Simulation summary

r2SCAN predicts that triclinic Rb2Pb4O7 (space group P-1) has a magnetic moment of 0.00 μB/atom.
HSE06 gives orthorhombic CaBr2·H2O (space group Imm2) a calculated band gap of 5.37 eV.
r2SCAN+rVV10 predicts that monoclinic IrSi3As3 (space group Cm) has a density of 6.46 g/cm³, an energy above competing phases of -30 meV/atom and a cohesive energy of 4.81 eV/atom.
rev-vdW-DF2 gives monoclinic LaBiOS2 (space group P2_1/m) a volume of 22.9 Å³/atom.
r2SCAN+rVV10 gives monoclinic SrSnP2Se6 (space group P2_1) a volume of 26.2 Å³/atom.
HSE06 predicts that tetragonal Na2Li2TiS4 (space group I-42m) has a calculated least direct gap of 3.97 eV.
PBEsol predicts that tetragonal Na4AuHg (space group I422) has a volume of 26.4 Å³/atom.
In the lab, PbSnF4 (P4/nmm) shows a density of 6.57 g/cm³ (tetragonal, X-ray density). In the lab, PbSnF4 (fluorite, Fm-3m) shows a band gap of 3.5 eV (quenched to room temperature). HSE06 gives tetragonal PbSnF4 (space group P4/nmm) a calculated least direct gap of 4.50 eV, a density of 6.44 g/cm³ and an energy above competing phases of 29 meV/atom.